crystal; case; theory; remark; Ir-N distance in the transition state (breaking bond) [Å]; magnitude of the transition state's imaginary frequency (rigid slab) [cm-1]; net Bader charge on the adsorbate in the transition state [e]; zero-point correction to the forward barrier [eV]
reaction Ir(Me-amd)(CO)2* → Ir(CO)2* + Me-amd* on Ir(111) precovered with 5.6 CO per nm²; 1.61 nm² cell, Me-amd: N,N'-dimethylacetamidinate; rev-vdW-DF2; "a lower path may have been missed; DFT didn't follow the whole path"; 3.07; 122; -0.17; -0.01